First-principles data

With r2SCAN molecular dynamics, we obtain for the recoil ejection of O from the surface of clean Ru(101̄0) surface after addition of 1.1 O/nm² (kick along the outward normal to the O atom, which has 3 O-Ru bonds to the surface and is outermost, 0.92 nm² cell at 0 K, one trajectory after a recoil of 6.261 eV) an outward z-displacement of O at time 6.44 fs of 0.53 Å, an outward z-displacement of O at time 14.37 fs of 1.06 Å, an outward z-displacement of O at time 24.67 fs of 1.57 Å, an outward z-displacement of O at time 37.63 fs of 2.06 Å and an outward z-displacement of O at time 53.37 fs of 2.50 Å.
Calculations on an O atom (bonded to 1 In, 1 Ga and 2 Zn; 3.27 Å from the defect) at interstitial H (charge +1; as a hydroxyl; nearest metals Zn at 2.4 Å, Zn at 2.4 Å, Zn at 2.5 Å, In at 2.7 Å and Zn at 2.8 Å) in In-Ga-Zn oxide (amorphous, 1:1:2 metal atomic ratio) with LAK on r2SCAN geometries (remark: such values missed their lab check; a learned potential made the glass; includes a lasting rearrangement of the glass) yield a ¹⁷O quadrupole coupling C_Q (eQV_zz/h) of 3.27 MHz.
With r2SCAN, we obtain for a substitutional tin impurity at the phosphorus site (SnP) in cubic GaAl₃P₄ in P4̄3m (an ordered alloy) (remark: the spin is unsure) a N_unpaired (q = +1) of 2, a N_unpaired (q = 0) of 1, a N_unpaired (q = -1) of 0.0 and a local magnetic moment on the Sn atom in charge state +1, within its PAW sphere of 0.48 Bohr magnetons.
Calculations on SiHCl₃ on clean InP(110) (coverage 0.68 per nm², reacted: split into SiHCl2 (on P) and Cl (on In), 1 Si-Cl bond opened) with rev-vdW-DF2//r2SCAN+rVV10 (remark: the same calculation in r2SCAN+rVV10 missed its lab check; other products may be lower) yield a reactive adsorption energy from the gas (negative if exothermic) of -1.25 eV.